DFT results

We ran transition-state theory on HSE06-D3(BJ)//r2SCAN+rVV10 on the reaction O-H* + Ru(dmpd)2 → O-Ru(dmpd)* + Hdmpd (Ru(dmpd)2 = bis(2,4-dimethylpentadienyl)ruthenium) at a full inhibitor layer of bis(dimethylamino)dimethylsilane (bound by SiMe2(NMe2)2 + H* → SiC4H12N* + C2H7N; 2.1 per nm²), less one molecule per cell, on amorphous SiO2 with 4.1 OH per nm² (1.45 nm² cell, gas at 10 Pa) (remark: not checked against measurements; one patch of a glass that a learned potential made; the reference layer relaxed to a lower form; the slab has a lower form; with estimated vibrations) and found that its Arrhenius activation energy of the reaction from the adsorbed state at 250 °C is 1.37 eV, its base-10 logarithm of the unimolecular rate constant from the adsorbed state in s⁻¹ at 250 °C is 0.6, its lg(k_rev/s⁻¹), T = 250 °C is 5.2, its Ea for desorption of the gaseous product (Arrhenius, 250 °C) is 1.14 eV, its log10 k_des (k_des in s⁻¹) for the gaseous product at 250 °C is 8.7 and its log10 of the reaction probability per surface collision at 250 °C is -11.1.